Relaxed structures from a DFT study of the reaction I* + H* → HI(g) (recombinative desorption) at two bonded surface atoms (Si-I and Ge-H) on otherwise H-covered Si(110)

They can include metastable forms, forms that only their symmetry keeps from distorting, and reference structures, such as a clean host or a free molecule. Many lattices were held, and may come from another functional. Learned potentials proposed many of the starting structures, and made any amorphous part.

A slab (1 Ge, 23 H, 1 I and 59 Si atoms), relaxed in r2SCAN+rVV10 with the first 24 atoms held:
84
Lattice="11.5311 0 0 0 10.8716 0 0 0 25" pbc="T T F"
H 0 0.499 6
H 3.844 0.499 6
H 7.687 0.499 6
H 1.922 3.578 6
H 5.766 3.578 6
H 9.609 3.578 6
H 0 5.934 6
H 3.844 5.934 6
H 7.687 5.934 6
H 1.922 9.014 6
H 5.766 9.014 6
H 9.609 9.014 6
Si 0 1.359 7.217
Si 3.844 1.359 7.217
Si 7.687 1.359 7.217
Si 1.922 2.718 7.217
Si 5.766 2.718 7.217
Si 9.609 2.718 7.217
Si 0 6.795 7.217
Si 3.844 6.795 7.217
Si 7.687 6.795 7.217
Si 1.922 8.154 7.217
Si 5.766 8.154 7.217
Si 9.609 8.154 7.217
Si 0 0 9.127
Si 3.846 0.001 9.127
Si 7.685 0.001 9.128
Si 1.924 4.078 9.127
Si 5.765 4.076 9.137
Si 9.607 4.078 9.125
Si -0.001 5.429 9.123
Si 3.845 5.434 9.129
Si 7.687 5.434 9.128
Si 1.923 9.514 9.126
Si 5.765 9.512 9.129
Si 9.608 9.516 9.125
Si 0 1.373 11.036
Si 3.845 1.364 11.043
Si 7.685 1.365 11.043
Si 1.924 2.724 11.047
Si 9.606 2.725 11.044
Si 3.844 6.788 11.05
Si 7.689 6.79 11.046
Si 11.528 6.785 11.037
Si 1.916 8.141 11.033
Si 5.767 8.144 11.042
Si 9.612 8.148 11.034
Si 5.765 2.725 11.07
Si 0.001 0.017 12.947
Si 1.905 9.511 12.934
Si 9.623 9.52 12.937
Si 3.838 10.837 12.924
Si 7.691 10.855 12.94
Si 1.919 4.081 12.969
Si 5.769 4.098 13.002
Si 9.607 4.078 12.968
Si 3.837 5.446 12.986
Si 11.528 5.44 12.965
Si 7.696 5.45 12.981
Si 5.768 9.498 12.957
Ge 3.821 1.331 14.872
Si 7.711 1.33 14.857
Si 11.525 1.367 14.87
Si 5.79 2.649 14.862
Si 1.896 2.726 14.884
Si 9.605 2.705 14.874
Si 3.824 6.837 14.88
Si 7.71 6.84 14.877
Si 11.529 6.821 14.865
Si 1.908 8.175 14.854
Si 5.766 8.151 14.883
Si 9.623 8.181 14.854
H 3.844 0.443 16.128
H 7.687 0.467 16.076
H 11.527 0.487 16.078
H 1.904 3.593 16.099
H 9.592 3.568 16.094
H 3.766 5.986 16.102
H 7.774 5.99 16.098
H 11.525 5.956 16.084
H 5.765 9.043 16.082
H 1.898 9.061 16.058
H 9.633 9.062 16.061
I 5.803 3.775 17.081

A slab (1 Ge, 23 H, 1 I and 59 Si atoms), relaxed in r2SCAN+rVV10 with the first 24 atoms held:
84
Lattice="11.5311 0 0 0 10.8716 0 0 0 25" pbc="T T F"
H 0 0.499 6
H 3.844 0.499 6
H 7.687 0.499 6
H 1.922 3.578 6
H 5.766 3.578 6
H 9.609 3.578 6
H 0 5.934 6
H 3.844 5.934 6
H 7.687 5.934 6
H 1.922 9.014 6
H 5.766 9.014 6
H 9.609 9.014 6
Si 0 1.359 7.217
Si 3.844 1.359 7.217
Si 7.687 1.359 7.217
Si 1.922 2.718 7.217
Si 5.766 2.718 7.217
Si 9.609 2.718 7.217
Si 0 6.795 7.217
Si 3.844 6.795 7.217
Si 7.687 6.795 7.217
Si 1.922 8.154 7.217
Si 5.766 8.154 7.217
Si 9.609 8.154 7.217
Si -0.001 -0.001 9.128
Si 3.841 0.001 9.131
Si 1.923 4.072 9.13
Si 5.766 4.086 9.124
Si 9.614 4.078 9.128
Si 0.007 5.436 9.13
Si 3.839 5.436 9.129
Si 7.691 5.434 9.128
Si 1.921 9.515 9.129
Si 5.761 9.513 9.128
Si 9.609 9.513 9.127
Si 7.684 10.867 9.121
Si 0.003 1.353 11.049
Si 7.69 1.357 11.036
Si 1.922 2.716 11.05
Si 5.759 2.706 11.034
Si 9.613 2.713 11.041
Si 3.833 6.797 11.044
Si 7.683 6.791 11.044
Si 5.759 8.146 11.039
Si 9.612 8.142 11.035
Si 3.84 1.35 11.063
Si 0.006 6.795 11.05
Si 1.925 8.171 11.056
Si 7.704 10.823 12.916
Si 0.008 0.002 12.973
Si 3.887 0.023 13.005
Si 1.907 4.062 12.974
Si 5.74 4.119 12.953
Si 9.603 4.07 12.958
Si 7.694 5.436 12.967
Si 11.527 5.432 12.967
Si 3.806 5.452 12.97
Si 1.943 9.529 12.987
Si 5.77 9.494 12.96
Si 9.638 9.489 12.956
Si 5.606 2.364 14.467
Si 7.658 1.331 14.824
Si 11.504 1.374 14.88
Si 1.911 2.693 14.874
Si 9.569 2.699 14.862
Si 0.006 6.8 14.875
Si 3.843 6.813 14.888
Si 7.687 6.801 14.876
Si 5.771 8.146 14.882
Si 9.614 8.135 14.874
Si 1.92 8.155 14.893
Ge 3.747 1.152 15.203
H 7.566 0.467 16.036
H 11.501 0.495 16.088
H 1.86 3.587 16.071
H 9.529 3.558 16.083
H 0.005 5.925 16.086
H 3.856 5.914 16.082
H 7.684 5.91 16.076
H 1.899 9.021 16.107
H 5.785 9.03 16.084
H 9.609 9.022 16.076
H 3.852 0.091 16.992
I 3.838 10.217 18.546
